## Al₃Ni₄Ru₂Ge₃ (I4/mmm, No. 139)
DFT (LDA) results
remark: doubtful: it includes the strain energy of another functional's geometry
energy of mixing from RuNi2Al3 and RuNi2Ge3 in the P4/mmm structure: -25.75 meV/atom